Computed values

rev-vdW-DF2//r²SCAN+rVV10 predicts that the reaction [C2H5O]* + Hf(MeCp)2Me(OMe) → Me* + [C2H5O]Hf(MeCp)2(OMe) (Hf(MeCp)2Me(OMe) = methoxo(methyl)bis(methylcyclopentadienyl)hafnium) at a full inhibitor layer of ethanol (bound by EtOH → C2H5O* + ½ H2; 5.7 per nm²) on clean Ru(0001) (1.57 nm² supercell) (remark: not checked against measurements; an unconfirmed saddle) has a TS energy relative to separated reactants of 1.71 eV and a ΔE‡ (from the adsorbed state) of 2.24 eV.

optB88-vdW//r²SCAN+rVV10 gives the reaction N-H* + Hf(NEtMe)4 → N-Hf(NEtMe)3* + HNEtMe (Hf(NEtMe)4 = tetrakis(ethylmethylamido)hafnium) at a full inhibitor layer of acetic acid (bound by AcOH + NH2* → C2H3O2* + NH3; 4.3 per nm²) on a-Si3N4 with 4.3 NH2/nm² and 4.3 NH/nm² (1.16 nm² supercell) (remark: not checked against measurements; its edge-sharing tetrahedra may be unusually reactive; one patch of a glass that a learned potential made; the slab has a lower form) a TS energy relative to separated reactants of 0.65 eV, a TS energy on the inhibited surface relative to that on the uninhibited surface, each at its best site of 1.60 eV, a final-state energy with products adsorbed, relative to reactants at infinite separation of 0.26 eV and an overall energy change of reaction from isolated reactants to isolated products of -0.43 eV.

r²SCAN+rVV10 gives the reaction Mo(CO)6 → Mo(CO)5* + CO at a full inhibitor layer of trimethoxy(propyl)silane (bound by Si(nPr)(OMe)3 + H* → SiC5H13O2* + CH4O; 2.8 per nm²) on amorphous SiO2 with 4.1 OH/nm² (1.45 nm² supercell) (remark: not checked against measurements; from a constrained structure, not a true saddle; one patch of a glass that a learned potential made; the slab has a lower form) a TS energy relative to separated reactants of 3.13 eV, a ΔE‡ (from the adsorbed state) of 3.60 eV and a TS energy on the inhibited surface relative to that on the uninhibited surface, each at its best site of 2.76 eV.

r²SCAN on r²SCAN+rVV10 geometries gives the reaction Si-N + HF → Si-F + H-N of one molecule with one Si-N bond in Si-rich a-SiN:H with 13 at.% H (Si52N56H16 model) (lowest located in a site search for this bond type) (remark: barely checked against measurements; the glass is a bond-switching model; probably about 0.2 eV too low, to judge by coupled cluster on molecules; the molecule may have easier ways to react; the attacked bond doesn't fully break) a transition-state energy relative to the gas-phase molecule and pristine glass of -0.19 eV.

r²SCAN+rVV10 gives the reaction [C4H9N]H* + Hf(NMe2)4 → [C4H9N]Hf(NMe2)3* + HNMe2 (Hf(NMe2)4 = tetrakis(dimethylamido)hafnium) at a full inhibitor layer of butylamine (bound by BuNH2 + OH* → C4H10N* + H2O; 4.2 per nm²) on amorphous HfO2 with 6.7 OH/nm² (1.19 nm² supercell) (remark: not checked against measurements; one patch of a glass that a learned potential made) a TS energy relative to separated reactants of 1.52 eV, a ΔE‡ (from the adsorbed state) of 2.26 eV, a final-state energy with products adsorbed, relative to reactants at infinite separation of 0.51 eV and an overall energy change of reaction from isolated reactants to isolated products of 0.34 eV.

rev-vdW-DF2//r²SCAN+rVV10 gives the reaction Hf(NMe2)4 → Hf(NMe2)3* + NMe2* (Hf(NMe2)4 = tetrakis(dimethylamido)hafnium) at a full inhibitor layer of ethanethiol (bound by EtSH → C2H5S* + ½ H2; 6.1 per nm²), less one molecule per cell, on clean W(110) (1.48 nm² supercell) (remark: not checked against measurements; an unconfirmed saddle) a TS energy relative to separated reactants of 1.70 eV, a ΔE‡ (from the adsorbed state) of 2.17 eV and a TS energy on the inhibited surface relative to that on the uninhibited surface, each at its best site of 4.71 eV.

r²SCAN+rVV10 gives the reaction O-[C3H9Si]* + MoO2Cl2 → O-MoOCl2(O[C3H9Si])* at a full inhibitor layer of (dimethylamino)trimethylsilane (bound by SiMe3(NMe2) + H* → SiC3H9* + C2H7N; 3.4 per nm²), less one molecule per cell, on Si(100)-2×1 fully covered by H–Si–Si–OH dimers with the same orientation along the row (1.18 nm² supercell) (remark: not checked against measurements) a TS energy relative to separated reactants of 0.76 eV, a ΔE‡ (from the adsorbed state) of 1.58 eV and a final-state energy with products adsorbed, relative to reactants at infinite separation of -0.64 eV.

optB88-vdW//r²SCAN+rVV10 predicts that the reaction O-H* + MoOCl4 → O-MoOCl3* + HCl on amorphous Al2O3 with 7.2 OH per nm² (1.11 nm² cell) (remark: r2SCAN+rVV10 missed its lab check on barriers; one patch of a glass that a learned potential made; other bonds change too; the slab has a lower form) has a TS energy relative to separated reactants of -1.20 eV.

r²SCAN+rVV10 predicts that the reaction MoO2(acac)2 → MoO(acac)2* + O* (MoO2(acac)2 = bis(acetylacetonato)dioxomolybdenum) at a full inhibitor layer of aniline (bound by aniline → C6H6N* + ½ H2; 2.6 per nm²) on clean Mo(110) (1.54 nm² supercell) (remark: not checked against measurements; from a constrained structure, not a true saddle) has a TS energy relative to separated reactants of -0.28 eV, a ΔE‡ (from the adsorbed state) of 0.90 eV and a TS energy on the inhibited surface relative to that on the uninhibited surface, each at its best site of 6.06 eV.

PBE0-D3(BJ) on r²SCAN+rVV10 geometries gives the reaction Si-N + H2O → Si-OH + H-N of one molecule with one Si-N bond in amorphous Si2N2O (mean over 3 typical bonds) (remark: barely checked against measurements; a learned potential made the glass; probably about 0.2 eV too low, to judge by coupled cluster on molecules; at some sites the attacked bond doesn't fully break) a transition-state energy relative to the gas-phase molecule and pristine glass of 2.29 eV.

r²SCAN+rVV10 gives the reaction butanal → butanal* (bound by its C and its O) on hydroxylated monoclinic ZrO2(-111), with 4.5 bridging OH per nm² (1.33 nm² cell) (remark: this method missed its lab check on barriers) a TS energy relative to separated reactants of -1.15 eV.

rev-vdW-DF2//r²SCAN+rVV10 gives the reaction B(CH3)3(g) → B(CH3)2* + CH3* (dissociative adsorption) at two neighbouring top atoms (bare Si and bare Si) on otherwise H-covered 4H-SiC(0001) (0.98 nm² surface cell) (remark: r2SCAN+rVV10 missed its lab check on barriers; a spin crossing wasn't calculated; its electronic state is in doubt) a transition state energy with respect to the isolated reactants of -0.76 eV.